First-principles data

When CrGe4 (space group No. 123) is calculated with DFT (r2SCAN), the D_calc is 6.45 g cm⁻³, the decomposition energy (negative if stable) is 222 meV atom⁻¹, the atomization energy per atom is 3.58 eV/atom and the density of states at the Fermi level is 0.38 per eV per atom.
When TiSi2O5 (space group No. 1) is calculated with r²SCAN+U, the D_calc is 2.47 g cm⁻³ and the decomposition energy (negative if stable) is 76 meV atom⁻¹.
When ScFe4B (space group P6/mmm) is calculated with DFT (r2SCAN), the D_calc is 6.26 g cm⁻³, the decomposition energy (negative if stable) is 87 meV atom⁻¹, the atomization energy per atom is 4.99 eV/atom and the density of states at the Fermi level is 0.38 per eV per atom.
When PdMn2Cr (space group No. 63) is calculated with DFT (r2SCAN), the D_calc is 7.56 g cm⁻³, the decomposition energy (negative if stable) is 30 meV atom⁻¹, the atomization energy per atom is 3.75 eV/atom and the density of states at the Fermi level is 0.39 per eV per atom.
We ran DFT (r2SCAN) on Mg3GeO5 (space group No. 11) and found that its D_calc is 4.04 g cm⁻³, its decomposition energy (negative if stable) is 13 meV atom⁻¹ and its atomization energy per atom is 5.22 eV/atom.
When ordered BiSb1.5P1.5 (space group No. 2) is calculated with r²SCAN+rVV10, the D_calc is 6.43 g cm⁻³, the decomposition energy (negative if stable) is 26 meV atom⁻¹, the atomization energy per atom is 3.00 eV/atom and the density of states at the Fermi level is 0.05 per eV per atom.
When Sc2Te3 (hexagonal) is measured, the density is 5.29 g/cm³ (298 K). When Sc2Te3 (phase not stated) is measured, the cohesive energy is 4.38 eV per atom (heats of formation). When Sc2Te3 (space group Pnma) is calculated with r²SCAN+rVV10, the D_calc is 5.55 g cm⁻³ and the atomization energy per atom is 4.54 eV/atom.
When OsTiScO6 (space group No. 149) is calculated with r²SCAN+U, the D_calc is 6.24 g cm⁻³ and the decomposition energy (negative if stable) is 24 meV atom⁻¹.
We ran r²SCAN+U on FeZn3O4 (space group No. 26) and found that its D_calc is 5.47 g cm⁻³ and its decomposition energy (negative if stable) is 23 meV atom⁻¹.
When ScIn3O6 (space group Ia-3) is calculated with DFT (r2SCAN), the D_calc is 6.27 g cm⁻³, the decomposition energy (negative if stable) is 29 meV atom⁻¹ and the atomization energy per atom is 5.15 eV/atom.
We ran DFT (r2SCAN) on orthorhombic terbium manganite and found that its D_calc is 7.67 g cm⁻³ and its decomposition energy (negative if stable) is -39 meV atom⁻¹.
We ran DFT (r2SCAN) on ZrAg3Si (space group C2/m) and found that its D_calc is 8.42 g cm⁻³, its decomposition energy (negative if stable) is 38 meV atom⁻¹, its atomization energy per atom is 4.15 eV/atom and its density of states at the Fermi level is 0.28 per eV per atom.
We ran DFT (r2SCAN) on ScInN (space group Pmmn) and found that its D_calc is 5.80 g cm⁻³, its atomization energy per atom is 5.17 eV/atom and its density of states at the Fermi level is 0.17 per eV per atom.
We ran DFT (r2SCAN) on Co2MgLu (space group No. 51) and found that its D_calc is 7.47 g cm⁻³, its decomposition energy (negative if stable) is 48 meV atom⁻¹, its atomization energy per atom is 3.98 eV/atom and its density of states at the Fermi level is 0.59 per eV per atom.
We ran DFT (r2SCAN) on NbMn3O6 (space group No. 15) and found that its D_calc is 5.10 g cm⁻³, its atomization energy per atom is 5.62 eV/atom and its density of states at the Fermi level is 0.323 per eV per atom.
We ran r²SCAN+U on ZrRhMnO5 (space group No. 14) and found that its D_calc is 6.24 g cm⁻³ and its decomposition energy (negative if stable) is 37 meV atom⁻¹.
When AgNi3As3 (space group No. 166) is calculated with r²SCAN+rVV10, the D_calc is 8.06 g cm⁻³, the decomposition energy (negative if stable) is 273 meV atom⁻¹, the atomization energy per atom is 3.87 eV/atom and the density of states at the Fermi level is 0.44 per eV per atom.
Experiment gives Al2CO (wurtzite, P63mc) a density of 3.09 g/cm³ (X-ray density). When Al2CO (space group R-3m) is calculated with DFT (r2SCAN), the D_calc is 3.44 g cm⁻³, the decomposition energy (negative if stable) is 85 meV atom⁻¹ and the atomization energy per atom is 5.83 eV/atom.
When PdDy2GeO6 (space group No. 15) is calculated with DFT (r2SCAN), the D_calc is 7.51 g cm⁻³ and the decomposition energy (negative if stable) is 50 meV atom⁻¹.
When Y2Ca3Sb4 (space group No. 139) is calculated with DFT (r2SCAN), the D_calc is 4.24 g cm⁻³, the decomposition energy (negative if stable) is 226 meV atom⁻¹, the atomization energy per atom is 3.83 eV/atom and the density of states at the Fermi level is 0.34 per eV per atom.
We ran DFT (r2SCAN) on WSr2O4S (space group No. 127) and found that its D_calc is 5.82 g cm⁻³, its decomposition energy (negative if stable) is 285 meV atom⁻¹, its atomization energy per atom is 5.73 eV/atom and its density of states at the Fermi level is 0.13 per eV per atom.
When SnHgLi2Se4 (Pmn21) is measured, the density is 5.219 g/cm³ (single crystal, calculated from X-ray cell). We ran r²SCAN+rVV10 on SnHgLi2Se4 (space group No. 31) and found that its D_calc is 5.20 g cm⁻³, its decomposition energy (negative if stable) is -12 meV atom⁻¹ and its atomization energy per atom is 3.07 eV/atom.
When CrCuSrF6 (space group No. 2) is calculated with r²SCAN+U, the D_calc is 4.43 g cm⁻³ and the decomposition energy (negative if stable) is 52 meV atom⁻¹.
We ran DFT (r2SCAN) on Nb8Si (space group No. 63) and found that its D_calc is 8.05 g cm⁻³, its decomposition energy (negative if stable) is 50 meV atom⁻¹, its atomization energy per atom is 6.40 eV/atom and its density of states at the Fermi level is 0.85 per eV per atom.